Crystal	System	Theory	Distance from the sheet's mid-plane [Å]	Bader charge of Fe [e]	Net spin moment [μB]
1T-HfS₂ monolayer, free-standing, with adjacent upper-face and lower-face S vacancies at minimum separation and one Fe atom	at the transition state for passing through	r2SCAN+rVV10	0.06	-0.33	2